Within DFT (r2SCAN), SnPb3O8 (space group Pm, monoclinic) is found to have an avg. distance from Pb to its 7 NNs of 2.248 Å and an avg. distance from Sn to its 7 NNs of 2.171 Å.